hybrid DFT (HSE06) predicts that a Ga vacancy near the interface of a SiO2 layer on a GaN(1-100) substrate (z = 0.6 Å into GaN, with z = 0 at interface 2, site surrounded by 3 N and 1 O nearest neighbours) (remark: one site in one model; includes a wider rearrangement of the stack; not converged with the cell's size; this method missed its lab check) has a transition level above valence band of GaN (0/-3) of 3.01 eV, a transition level below conduction band of GaN (0/-3) of 0.20 eV, a transition level above valence band of amorphous SiO2 (0/-3) of 4.28 eV and a transition level below conduction band of amorphous SiO2 (0/-3) of 3.19 eV.